Formula; System; Method; Remark; Result
otherwise H-covered Si(110); band of the Ge-Si stretch of SiH3 bonded to Ge (2 modes per cell) at the reacting site after the step Si2H6(g) → SiH3* + SiH3* (at two bonded surface atoms (bare Ge and bare Ge)), 1.3 nm² cell; r2SCAN+rVV10; the product may have lower forms; "average bond length for the stretching mode 2.394 angstrom; Cartesian spring constant between the bonded atoms along the internuclear axis 7.9 eV/Å²"
α-cristobalite SiO2(101) surface with 4.9 NH2/nm²; band of the antisymmetric N-H stretch of weakly hydrogen-bonded NH2 bonded to Si (7 modes per cell) at the reacting site before the step N-H* + HfCl4 → N-HfCl3* + HCl, slab model with a cell area of 1.6 nm²; HSE06-D3(BJ); one of several forms of this termination; average bond length for the stretching mode 1.009 angstrom
AlN(10-10) surface with each top-layer Al capped by one NH2 and each top-layer N by one H; band of the free N-H stretch of hydrogen-bonded NH2 bonded to Al (one mode per cell) at the reacting site after the step N-H* + HfCl4 → N-HfCl3* + HCl, slab model with a cell area of 0.9 nm²; r2SCAN+rVV10; the product may have lower forms; average bond length for the stretching mode 1.010 angstrom
hydroxylated monoclinic HfO2(001) (bridging OH density 7.6 nm⁻²); "band of the Hf-Cl stretch of Cl bonded to two Hf (mixed with the skeletal bend at Hf bonded to Cl and six O; one mode per cell) at the reacting site after the step O-H* + HfCl4 → O-HfCl3* + HCl, slab model with a cell area of 1.1 nm²"; rev-vdW-DF2; the product may have lower forms; average bond length for the stretching mode 2.429 angstrom
β-Si3N4(0001) with 6.0 NH2 and 6.0 NH per nm²; "band of the antisymmetric Si-C stretch of CH3 bonded to Si (mixed with the rock of CH3 bonded to Si; skeletal bend at Si bonded to two C, Cl and N; one mode per cell) at the reacting site after the step N-H* + SiMe3Cl → N-SiMe2Cl* + CH4, 1.5 nm² cell"; r2SCAN+rVV10; the product may have lower forms; "average bond length for the stretching mode 1.858 angstrom; Cartesian spring constant between the bonded atoms along the internuclear axis 15.3 eV/Å²; contrib. of named motion to band 41 %"